r2SCAN run on Cd3Ti5N4 [P63/mmc, hexagonal] finished: bulk modulus K = 148 GPa
r2SCAN+U run on Cu4Mn3FeIn8O20 [Pmm2, orthorhombic] finished: bulk modulus K = 164 GPa
r2SCAN run on Mn2FeP [Pmmm] finished: bulk modulus K = 106 GPa
r2SCAN run on Fe2CoBe7Al2 [R-3m, rhombohedral] finished: bulk modulus K = 147 GPa
r2SCAN+rVV10 run on AgGeIO6 [P312] finished: bulk modulus K = 97 GPa
r2SCAN run on La2Er2Mg2InAl [P4mm, tetragonal] finished: bulk modulus K = 50 GPa
r2SCAN+rVV10 run on CaMg4Te5 [C2/m, monoclinic] finished: bulk modulus K = 49 GPa
r2SCAN run on Zr2SiN4 [Fd-3m, cubic] finished: bulk modulus K = 240 GPa
r2SCAN+rVV10 run on Nb3S4 [C2/m] finished: bulk modulus K = 115 GPa
r2SCAN+U run on LiWO2 [C2/c, monoclinic] finished: bulk modulus K = 100 GPa
r2SCAN run on NiAl2O4 [P4122] finished: bulk modulus K = 229 GPa
r2SCAN+D4 run on Nb2O3I4 [C2/c, monoclinic] finished: bulk modulus K = 19 GPa